- SnAl2Fe3 (P-3m1): DFT-LDA (remark: without LO-TO splitting) highest optical phonon frequency at Γ 341 1/cm
- Zn2PbMgSe4 (I-42m): MACE-MPA-0 (machine-learned potential) (remark: without LO-TO splitting) highest optical phonon frequency at Γ 263 1/cm
- Ru5CoAl4 (P4/mmm): PET-OMat-S (machine-learned potential) (remark: without LO-TO splitting) highest optical phonon frequency at Γ 317 1/cm
- AlMo4 (I4/m): DFT (PBEsol) (remark: without LO-TO splitting) highest optical phonon frequency at Γ 324 1/cm
- SnGe5S6 (P2/m): PET-OMat-S (machine-learned potential) (remark: without LO-TO splitting) highest optical phonon frequency at Γ 241 1/cm
- Ir2NiCu2Al5 (Cm): MACE-MPA-0 (machine-learned potential) (remark: without LO-TO splitting) highest optical phonon frequency at Γ 361 1/cm
- Al3NbO7 (Pnma): MACE-MPA-0 (machine-learned potential) (remark: without LO-TO splitting) highest optical phonon frequency at Γ 1018 1/cm
- W2MoCo2Si4 (P3m1): PET-OMat-S (machine-learned potential) (remark: without LO-TO splitting) highest optical phonon frequency at Γ 349 1/cm
- Al3Np (Pm-3m), +4.5% [110] uniaxial strain, lateral dimensions fixed: DFT (PBEsol) (remark: not the ground state; without LO-TO splitting) highest optical phonon frequency at Γ 267 1/cm
- Sc3Y4 (I4/mmm): PET-OMat-S (machine-learned potential) (remark: without LO-TO splitting) highest optical phonon frequency at Γ 179 1/cm
- Pt4Mo (I4/m): PET-MAD-S 1.6 (machine-learned potential) (remark: without LO-TO splitting) highest optical phonon frequency at Γ 172 1/cm
- C14H14N4O6 (P-1), under uniaxial strain of -1.5% in the [100] direction: r²SCAN+D3(BJ) (remark: without LO-TO splitting) highest optical phonon frequency at Γ 3459 1/cm